Computed values

## SiCl-covered Si/Ti-terminated Ti5Si3(0001), lateral cell area: 1.44 nm²
RPBE//rev-vdW-DF2 results
remark: not checked against measurements
E_f/adsorbate (mean) at 8.3 per nm², gas references SiH4, HCl and H2: -0.73 eV
E_f/adsorbate (mean) at 10.4 per nm², gas references SiH4, HCl and H2: -0.47 eV

## amorphous In-Ga-O with In:Ga = 1:5, O atom (bonded to 1 In and 2 Ga; 3.01 Å from the defect) at interstitial H (charge -1; as H on metal; nearest metals Ga at 1.6 Å, Ga at 1.9 Å, Ga at 2.6 Å, Ga at 2.9 Å and Ga at 3.0 Å)
r2SCAN meta-GGA results
remark: such values missed their lab check; a learned potential made the glass; usually not the lowest form at this charge
oxygen-17 quadrupolar coupling C_Q: 6.09 MHz
quadrupolar asymmetry: 0.74

## amorphous-phase Ga2O3, Ga atom (bonded to 4 O; 2.94 Å from the defect) at interstitial H (charge -1; as a hydroxyl; nearest metals Ga at 2.4 Å, Ga at 2.5 Å, Ga at 2.7 Å, Ga at 2.7 Å and Ga at 2.8 Å)
HSE06 on r²SCAN geometries results
remark: such values missed their lab check; a learned potential made the glass; metals trap two of the electrons; the sign means little, as η is near 1
⁷¹Ga quadrupole coupling constant (C_Q): 20.7 MHz

## bilayer of MoSiGeN4 (N-Si-N-Mo-N-Ge-N from the bottom) on MoSiGeN4 (N-Ge-N-Mo-N-Si-N from the bottom) midway between AbBcBbA BcCaCcB and AbBcBbA CaAbAaC stacking, site order: bottom to top, uppercase = anion
r²SCAN+rVV10 results
remark: not checked against measurements
ΔE relative to AbBcBbA BcCaCcB stacking: 14.34 meV per unit cell
spacing of the atomic planes bounding the van der Waals gap: 3.060 Å

## triniobium aluminide [Pm-3n], freestanding (110) thin film (t = 1.01 nm), slab of 11 atomic layers cleaved to leave Nb 0.92 Å above the underlying Al plane on each face
PBEsol on rescaled r²SCAN geometries results
remark: this method missed its lab check on elements' work functions
work function Φ: 3.62 eV

## β-Si3N4(0001) with surface group densities of 6.0 nm⁻² for NH2 and 6.0 nm⁻² for NH, etch step (*N)2(*NH)Hf(NH2) + HF(g) → (*N)2(*NH)HfF + NH3(g) (HF replacing NH2; Hf in place of the reacting Si atom; the site also has a dative bond to *NH), 1.50 nm² slab model
rev-vdW-DF2//r²SCAN+rVV10 results
remark: not checked against measurements
reaction energy ΔE_r (free reactants → free products): -1.34 eV
reaction energy from separated reactants to adsorbed products: -1.76 eV
desorption energy of the gas-phase product: 0.41 eV

## Al(N(CH3)2)2Cl adsorbed on the Al-terminated Ni2Al3(10-11) surface
rev-vdW-DF2 results
remark: this method missed its lab check on binding energies
harmonic Gibbs free energy of adsorption at 10 Pa and 200 °C: -1.78 eV
harmonic Gibbs free energy of adsorption at 10 Pa and 300 °C: -1.46 eV
harmonic Gibbs free energy of adsorption at 10 Pa and 400 °C: -1.14 eV

## SiF2–NH linkage (Si–N) in the cyclic silicon nitride cluster SiF2NH(SiH2NH)2 cleaved by HF together with H3O⁺ in aqueous solution, 3 additional explicit water molecules, 1 M preassociated etchant, associative pathway
ωB97M-V/C-PCM//B3LYP-D4 results
remark: this method missed its lab check; ωB97M-V's Si-N barriers are far below those from measured etch rates
effective activation Gibbs energy at 25 °C (maximum rise above the lowest preceding minimum, reactants included): 21.2 kJ/mol
log10(k_Eyring/s⁻¹) per bond at 25 °C with 1 mol/L pre-associated etchant: 9.1